First-principles data

WTiO5 in Pmn21, F atom occupying an O lattice site (next to 1 Ti and 1 W), 5% F by r2SCAN → unit cell dimension a 3.809 Å, unit-cell parameter b 3.776 Å, unit-cell parameter c 12.71 Å, mean distance between the dopant and its 2 nearest neighbours 2.034 Å, relative change in volume per atom -0.783 %
SnGeS3Se in P1, Cl atom occupying a S lattice site (site 1 of 3), 1 in 18 by r2SCAN → unit cell dimension a 5.946 Å, unit-cell parameter b 5.912 Å, unit-cell parameter c 6.293 Å, mean distance between the dopant and its 2 nearest neighbours 2.640 Å, relative change in volume per atom 1.586 %
TiTaC2 in R-3m, Zr substituting for Ta, 1 in 7 by PBEsol → unit cell dimension a 3.107 Å, unit-cell parameter c 15.15 Å, mean distance between the dopant and its 6 nearest neighbours 2.251 Å, relative change in volume per atom 1.093 %
WReS3Se in P3m1, P substituting for S (site 1 of 3), 16.7% P by PBE+D3(BJ) → unit cell dimension a 3.143 Å, unit-cell parameter c 12.33 Å, mean distance between the dopant and its 3 nearest neighbours 2.434 Å, relative change in volume per atom -0.530 %